DFT results

triclinic Lu4Hf3O12 (lutetium hafnium oxide) [P-1, triclinic] was studied in r²SCAN with spin-orbit coupling, where its valence-band-edge spin splitting calculated with r²SCAN equals 0.000 meV, its Rashba spin-orbit coupling strength at the top of the valence band in r2SCAN equals 0.00 eV Å, its conduction-band-edge spin splitting calculated with r²SCAN equals 0.000 meV, its CBM Rashba splitting parameter calculated with r²SCAN equals 0.00 eV Å and its ΔE_valley (VBM, r2SCAN) equals 0.000 meV.
Within r²SCAN with spin-orbit coupling, rhombohedral LiSnF3 (lithium tin fluoride) [R3m, rhombohedral] is found to have a valence-band-edge spin splitting calculated with r²SCAN of 1 meV, a Rashba spin-orbit coupling strength at the top of the valence band in r2SCAN of 0.03 eV Å, a conduction-band-edge spin splitting calculated with r²SCAN of 1 meV, a CBM Rashba splitting parameter calculated with r²SCAN of 0.12 eV Å and a single-axis share of the spin texture at the conduction band minimum in r²SCAN of 81 %.
RaBiO2I [Cmcm] was studied in r²SCAN with spin-orbit coupling, where its valence-band-edge spin splitting calculated with r²SCAN equals 0.000 meV, its Rashba spin-orbit coupling strength at the top of the valence band in r2SCAN equals 0.00 eV Å, its conduction-band-edge spin splitting calculated with r²SCAN equals 0.000 meV, its CBM Rashba splitting parameter calculated with r²SCAN equals 0.00 eV Å and its ΔE_valley (VBM, r2SCAN) equals 0.000 meV.
monoclinic Ag2PdBr6 (silver palladium bromide) [C2/m, monoclinic] was studied in r²SCAN with spin-orbit coupling, where its valence-band-edge spin splitting calculated with r²SCAN equals 0.000 meV, its Rashba spin-orbit coupling strength at the top of the valence band in r2SCAN equals 0.00 eV Å, its conduction-band-edge spin splitting calculated with r²SCAN equals 0.000 meV, its CBM Rashba splitting parameter calculated with r²SCAN equals 0.00 eV Å and its ΔE_valley (VBM, r2SCAN) equals 0.000 meV.
Within r²SCAN with spin-orbit coupling, monoclinic Na2K2TeO5 [C2, monoclinic] is found to have a valence-band-edge spin splitting calculated with r²SCAN of 1 meV, a Rashba spin-orbit coupling strength at the top of the valence band in r2SCAN of 0.00 eV Å, a conduction-band-edge spin splitting calculated with r²SCAN of 0.000 meV, a CBM Rashba splitting parameter calculated with r²SCAN of 0.03 eV Å and a ΔE_valley (VBM, r2SCAN) of 0.000 meV.
cubic Zr3Pt4Sb4 (zirconium platinum antimonide) [P-43m, cubic] was studied in r²SCAN with spin-orbit coupling, where its valence-band-edge spin splitting calculated with r²SCAN equals 8 meV, its conduction-band-edge spin splitting calculated with r²SCAN equals 0.000 meV, its CBM Rashba splitting parameter calculated with r²SCAN equals 0.00 eV Å and its ΔE_valley (VBM, r2SCAN) equals 0.000 meV.
Within r²SCAN with spin-orbit coupling, TlAgCd2S4 [I-4] is found to have a valence-band-edge spin splitting calculated with r²SCAN of 0.000 meV, a Rashba spin-orbit coupling strength at the top of the valence band in r2SCAN of 0.06 eV Å, a conduction-band-edge spin splitting calculated with r²SCAN of 0.000 meV, a CBM Rashba splitting parameter calculated with r²SCAN of 0.08 eV Å and a single-axis share of the spin texture at the conduction band minimum in r²SCAN of 50 %.
K2TlVO4 [I-42m] was studied in r²SCAN with spin-orbit coupling, where its valence-band-edge spin splitting calculated with r²SCAN equals 0.000 meV, its Rashba spin-orbit coupling strength at the top of the valence band in r2SCAN equals 0.02 eV Å, its conduction-band-edge spin splitting calculated with r²SCAN equals 137 meV and its ΔE_valley (VBM, r2SCAN) equals 0.000 meV.
Within r²SCAN with spin-orbit coupling, orthorhombic ordered In0.5Ga0.5I [Pmma, orthorhombic] is found to have a valence-band-edge spin splitting calculated with r²SCAN of 0.000 meV, a Rashba spin-orbit coupling strength at the top of the valence band in r2SCAN of 0.00 eV Å, a conduction-band-edge spin splitting calculated with r²SCAN of 0.000 meV, a CBM Rashba splitting parameter calculated with r²SCAN of 0.00 eV Å and a ΔE_valley (VBM, r2SCAN) of 0.000 meV.
Within r²SCAN with spin-orbit coupling, rhombohedral BaPb2I6 (barium lead iodide) [R-3, rhombohedral] is found to have a valence-band-edge spin splitting calculated with r²SCAN of 0.000 meV, a Rashba spin-orbit coupling strength at the top of the valence band in r2SCAN of 0.00 eV Å, a conduction-band-edge spin splitting calculated with r²SCAN of 0.000 meV, a CBM Rashba splitting parameter calculated with r²SCAN of 0.00 eV Å and a ΔE_valley (VBM, r2SCAN) of 0.000 meV.
Within r²SCAN with spin-orbit coupling, rock-salt PbSe is found to have a valence-band-edge spin splitting calculated with r²SCAN of 0.000 meV, a Rashba spin-orbit coupling strength at the top of the valence band in r2SCAN of 0.00 eV Å, a conduction-band-edge spin splitting calculated with r²SCAN of 0.000 meV, a CBM Rashba splitting parameter calculated with r²SCAN of 0.00 eV Å and a ΔE_valley (VBM, r2SCAN) of 0.000 meV.
Within r²SCAN with spin-orbit coupling, tetragonal BaTe2 (barium telluride) [I4/mcm, tetragonal] is found to have a valence-band-edge spin splitting calculated with r²SCAN of 0.000 meV, a Rashba spin-orbit coupling strength at the top of the valence band in r2SCAN of 0.00 eV Å, a conduction-band-edge spin splitting calculated with r²SCAN of 0.000 meV, a CBM Rashba splitting parameter calculated with r²SCAN of 0.00 eV Å and a ΔE_valley (VBM, r2SCAN) of 0.000 meV.
Within r²SCAN with spin-orbit coupling, cubic Ti-Au-Al compound TiAuAl [F-43m, cubic] is found to have a valence-band-edge spin splitting calculated with r²SCAN of 7 meV, a conduction-band-edge spin splitting calculated with r²SCAN of 7 meV, a CBM Rashba splitting parameter calculated with r²SCAN of 0.22 eV Å, a single-axis share of the spin texture at the conduction band minimum in r²SCAN of 50 % and an overall uniaxial spin fraction at the conduction band minimum in r²SCAN of 33 %.
orthorhombic LuAcS3 (lutetium actinium sulfide) [Cmcm, orthorhombic] was studied in r²SCAN with spin-orbit coupling, where its valence-band-edge spin splitting calculated with r²SCAN equals 0.000 meV, its Rashba spin-orbit coupling strength at the top of the valence band in r2SCAN equals 0.00 eV Å, its conduction-band-edge spin splitting calculated with r²SCAN equals 0.000 meV, its CBM Rashba splitting parameter calculated with r²SCAN equals 0.00 eV Å and its ΔE_valley (VBM, r2SCAN) equals 0.000 meV.
tetragonal RaWO4 (radium tungsten oxide) [I41/a, tetragonal] was studied in r²SCAN with spin-orbit coupling, where its valence-band-edge spin splitting calculated with r²SCAN equals 0.000 meV, its Rashba spin-orbit coupling strength at the top of the valence band in r2SCAN equals 0.00 eV Å, its conduction-band-edge spin splitting calculated with r²SCAN equals 0.000 meV, its CBM Rashba splitting parameter calculated with r²SCAN equals 0.00 eV Å and its ΔE_valley (VBM, r2SCAN) equals 0.000 meV.
Within r²SCAN with spin-orbit coupling, Pb2BrCl3 [Pmn21] is found to have a valence-band-edge spin splitting calculated with r²SCAN of 23 meV, a Rashba spin-orbit coupling strength at the top of the valence band in r2SCAN of 0.16 eV Å, a conduction-band-edge spin splitting calculated with r²SCAN of 61 meV, a CBM Rashba splitting parameter calculated with r²SCAN of 0.40 eV Å and a single-axis share of the spin texture at the conduction band minimum in r²SCAN of 98 %.
Within r²SCAN with spin-orbit coupling, monoclinic Y3O3ICl2 [C2/m, monoclinic] is found to have a valence-band-edge spin splitting calculated with r²SCAN of 0.000 meV, a Rashba spin-orbit coupling strength at the top of the valence band in r2SCAN of 0.00 eV Å, a conduction-band-edge spin splitting calculated with r²SCAN of 0.000 meV, a CBM Rashba splitting parameter calculated with r²SCAN of 0.00 eV Å and a ΔE_valley (VBM, r2SCAN) of 0.000 meV.
cubic Th3Ni3Sb4 (thorium nickel antimonide) [I-43d, cubic] was studied in r²SCAN with spin-orbit coupling, where its valence-band-edge spin splitting calculated with r²SCAN equals 2 meV, its conduction-band-edge spin splitting calculated with r²SCAN equals 0.000 meV and its ΔE_valley (VBM, r2SCAN) equals 2 meV.
Within r²SCAN with spin-orbit coupling, CsInI2 [Amm2] is found to have a valence-band-edge spin splitting calculated with r²SCAN of 138 meV, a conduction-band-edge spin splitting calculated with r²SCAN of 2 meV, a CBM Rashba splitting parameter calculated with r²SCAN of 0.11 eV Å, a single-axis share of the spin texture at the conduction band minimum in r²SCAN of 93 % and an overall uniaxial spin fraction at the conduction band minimum in r²SCAN of 93 %.
Within r²SCAN with spin-orbit coupling, Bi2SeSF2 [P4/nmm] is found to have a valence-band-edge spin splitting calculated with r²SCAN of 0.000 meV, a Rashba spin-orbit coupling strength at the top of the valence band in r2SCAN of 0.00 eV Å, a conduction-band-edge spin splitting calculated with r²SCAN of 0.000 meV, a CBM Rashba splitting parameter calculated with r²SCAN of 0.00 eV Å and a ΔE_valley (VBM, r2SCAN) of 0.000 meV.
CaSO4 [I41/amd] was studied in r²SCAN with spin-orbit coupling, where its valence-band-edge spin splitting calculated with r²SCAN equals 0.000 meV, its Rashba spin-orbit coupling strength at the top of the valence band in r2SCAN equals 0.00 eV Å, its conduction-band-edge spin splitting calculated with r²SCAN equals 0.000 meV, its CBM Rashba splitting parameter calculated with r²SCAN equals 0.00 eV Å and its ΔE_valley (VBM, r2SCAN) equals 0.000 meV.
Within r²SCAN with spin-orbit coupling, orthorhombic Cs-Sr-Bi compound CsSrBi [Pnma, orthorhombic] is found to have a valence-band-edge spin splitting calculated with r²SCAN of 0.000 meV, a Rashba spin-orbit coupling strength at the top of the valence band in r2SCAN of 0.00 eV Å, a conduction-band-edge spin splitting calculated with r²SCAN of 0.000 meV, a CBM Rashba splitting parameter calculated with r²SCAN of 0.00 eV Å and a ΔE_valley (VBM, r2SCAN) of 0.000 meV.
K3LaSb2 [Ibam] was studied in r²SCAN with spin-orbit coupling, where its valence-band-edge spin splitting calculated with r²SCAN equals 0.000 meV, its Rashba spin-orbit coupling strength at the top of the valence band in r2SCAN equals 0.00 eV Å, its conduction-band-edge spin splitting calculated with r²SCAN equals 0.000 meV, its CBM Rashba splitting parameter calculated with r²SCAN equals 0.00 eV Å and its ΔE_valley (VBM, r2SCAN) equals 0.000 meV.
tetragonal Cs-Au-Sn compound Cs5AuSn4 [I-4, tetragonal] was studied in r²SCAN with spin-orbit coupling, where its valence-band-edge spin splitting calculated with r²SCAN equals 6 meV, its conduction-band-edge spin splitting calculated with r²SCAN equals 40 meV and its ΔE_valley (VBM, r2SCAN) equals 6 meV.